Calculations on a (001)-oriented surface of Sc3SeS2 (Immm) (slab thickness = 16.7 Å) with r2SCAN+SOC yield a calculated VBM–CBM gap of 0.0 eV. Calculations on MgZnHg2SeTe3 (Pmm2) with GW (G0W0@r2SCAN) yield a calculated VBM–CBM gap of 1.2 eV. With HSE06 hybrid DFT, we obtain for a (010)-oriented surface of TaPt5 (Cmmm) (slab thickness = 5.9 Å) a calculated VBM–CBM gap of 0.0 eV. With PBEsol+DMFT, we obtain for a (100)-oriented surface of FeRhNi2 (I4/mmm) (slab thickness = 5.3 Å) a calculated VBM–CBM gap of 0.0 eV. With PBE0, we obtain for Ga4InAsP4 (C2) a calculated VBM–CBM gap of 2.5 eV. With HISS, we obtain for ZrTaSi (P-62m) a calculated VBM–CBM gap of 0.0 eV. With HSE06 hybrid DFT, we obtain for Co3Ni2Al5 (P4/mmm) a calculated VBM–CBM gap of 0.0 eV. With HSE06 hybrid DFT, we obtain for HgZn4STe4 (Imm2) a calculated VBM–CBM gap of 1.5 eV. With DFT-LDA, we obtain for NiSn2 (Pnma) a calculated VBM–CBM gap of 0.0 eV. With r2SCAN meta-GGA, we obtain for a (100)-oriented surface of TaTi2Si3 (P2/m) (slab thickness = 11.2 Å) a calculated VBM–CBM gap of 0.0 eV. With HISS, we obtain for a (110)-oriented surface of La3Cu2Zn (P4/mmm) (slab thickness = 5.1 Å) a calculated VBM–CBM gap of 0.0 eV. With HSE06 hybrid DFT, we obtain for the (101) surface of VMo (P4/nmm) (10.9 Å film) a calculated VBM–CBM gap of 0.0 eV.